O3* on Ru(0001) at an EtCp precoverage of 1.9 nm⁻², simulation cell of 1.59 nm² in the surface plane; RPBE//rev-vdW-DF2 (remark: the same calculation in rev-vdW-DF2 missed its lab check on clean surfaces; includes a transfer of charge that depends on the cell, and is probably overstated; an adsorbed state may be short-lived; only a state on top of the layer, and a chemisorbed one may have been missed; it may split as it lands); adsorption energy (negative if bound) -0.62 eV
CF4 precursor or reactant on a fluorinated monoclinic HfO2(-111) surface with 18.3 fluorine atoms per nm², coverage 0.76 × 10¹⁴ cm⁻², molecular state; rev-vdW-DF2//r²SCAN+rVV10 (remark: not checked against measurements; the surface is metastable, as it has a lower form); adsorption energy (negative if bound) -0.18 eV